Simulation summary

When a neutral vacant S site (Va_S) (site 1 of 5) in MgZn₅S₅Se in P3m1, No. 156 (36-atom cell, from the pure elements) is calculated with BEEF-vdW (remark: doubtful: it includes the strain energy of another functional's geometry), the formation energy is 3.39 eV.
When a neutral Ga-on-In antisite defect (Ga_In) (site 3 of 3) in ordered In₀.₃₇₅Ga₀.₆₂₅As in Pm, No. 6 (32-atom cell, from the pure elements) is calculated with MS-PBEl (remark: doubtful: it includes the strain energy of another functional's geometry), the formation energy is -0.25 eV.
We ran r²SCAN on the (110) face of LaCu₂F₆ in C2/m, No. 12 (3.7 Å film) and found that its electron affinity is 4.68 eV.
When a film, in (101̄0) orientation, of FeGa₂Al₆ (about 12 Å thick (on the ordered crystal's own axes), with Zr for the outermost Al) is calculated with r²SCAN, the density of states within about 0.2 eV of the Fermi level is 0.425 states/eV per atom, the spin polarisation near the Fermi level is -15.33 % and the largest spin moment on one atom is 1.428 μB.